First-principles data

## vacant O site near the interface of SiO2 on 4H-SiC (0001) and (000-1), 3.1 Å into the amorphous SiO2 from interface 1, the Si face, (0001), of 4H-SiC against SiO2, total charge 0, reaction: Si-Si + a free H atom → Si• + H-Si, or a bridge of H
r2SCAN meta-GGA results
remark: one path at one site in one model; the reactants have a lower arrangement; not checked against measurements
EIS relative to neutral site + free H atom: 0.19 eV